| Compound | Space group | System | Functional | Result |
|---|---|---|---|---|
| Ag2LaO2PuTe2 | P4mm | - | r2SCAN | net moment 0.00 μB per atom |
| Ag2In2Mg5 | Cmce | - | r2SCAN | mean Bader charge (Mg) 1.46 e; mean Bader charge (Ag) -2.11 e; mean Bader charge (In) -1.55 e |
| MnO8P2Zn2 | P2_1/c | - | r²SCAN+U | mean Bader basin volume (Zn) 10.6 Å³; mean Bader basin volume (Mn) 10.3 Å³; mean Bader basin volume (P) 2.8 Å³; mean Bader basin volume (O) 15.5 Å³ |
| Al20LaV2 | Fd-3m | - | r2SCAN | unscreened plasma energy of free electrons 2.85 eV; lowest plasmon 15.93 eV; plasmonic quality −ε1/ε2 at 633 nm 0.55; sunlight absorbed by an opaque piece 28 %; daylight through a 10 nm film 16 %; mean interband ε2 from 800 to 2500 nm 93 |
| CaPtSi2 | Cmcm | - | r2SCAN | interband ε2 (3 eV) 11; interband ε2 (5 eV) 6.8 |
| AsLiNPa | P4/nmm | - | r2SCAN | distance to the next valence band 0.00 eV |
| Ge3Zr5 | I4/mcm | - | r2SCAN | nearest neighbours (Ge–Ge) 2.72 Å; nearest neighbours (Zr–Ge) 2.76 Å |
| F12Mn3Rb4Sr | Im-3m | - | r²SCAN+U | nearest neighbours (Mn–F) 2.04 Å; nearest neighbours (Sr–F) 2.32 Å; nearest neighbours (Rb–F) 3.08 Å |
| KMnNaO2 | Cccm | - | r²SCAN+U | mean Bader charge (K) 0.80 e; mean Bader charge (Na) 0.84 e; mean Bader charge (Mn) 1.32 e; mean Bader charge (O) -1.48 e |
| Ni12AgSb3 | P4/mmm | 121Sb Mössbauer spectrum | r2SCAN | mean isomer shift against InSb 2.94 mm/s |
| Ca5NaO6 | C2/m | - | r2SCAN | mean Bader basin volume (Na) 8.1 Å³; mean Bader basin volume (Ca) 11.6 Å³; mean Bader basin volume (O) 16.5 Å³ |
| ZrPt2Zn | Fm-3m | - | r2SCAN | elastic constant (C11) 181 GPa; elastic constant (C12) 182 GPa; elastic constant (C44) 20.8 GPa |